Computed values

rhombohedral CoPtNiAl (R3m) / DFT-HSE06 / magnetic moment: 0.65 μB/atom
W2TiMoS8 (P3m1), V substituting for Mo, 1 in 4 / PET-OMAD-S (machine-learned potential) (remark: doubtful: it includes the strain energy of another functional's geometry) / ΔE_sub: -0.13 eV
CuGaSn3O8 (Cm), neutral O vacancy (site 4 of 6), 26-atom cell / DFT-PBEsol / density of states within about 0.4 eV of the Fermi energy: 0.271 states/eV per atom
orthorhombic Ca2Ru2O7 (Imma), Co substituting for Ru (Co_{Ru}) (site 1 of 2), 1 in 8 / DFT-PBEsol / cell parameter a: 7.099 Å / b-axis length: 9.955 Å / cell length c: 7.325 Å / avg. dopant–NN distance (6 neighbors): 1.880 Å / relative change in volume per atom: -1.188 %
LaIrRhSnP (P4/nmm), (100) surface, 8.2 Å film / vdW-DF2 / density of states within about 0.2 eV of the Fermi energy: 0.661 states/eV per atom
Nb2Rh (I4/mcm), (100) surface, 12.4 Å film / SCAN+rVV10 / density of states within about 0.2 eV of the Fermi energy: 1.052 states/eV per atom
tetragonal La4Y4Sc(001) surface (I4/mmm), 10.1 Å film / DFT-HSE06 / density of states within about 0.2 eV of the Fermi energy: 1.288 states/eV per atom
monoclinic MgSnSi2O6(001) surface (C2/c), 10.3 Å film / HISS / computed band gap: 4.34 eV